We ran HSE06 hybrid DFT on interstitial Au in cubic Y2O3 [Ia-3] (remark: a lower state may be missing; the carriers may be the host's own; a charge may not be stable; a further charge may be stable; this method missed its lab check) and found that its most positive stable charge state is 5 e.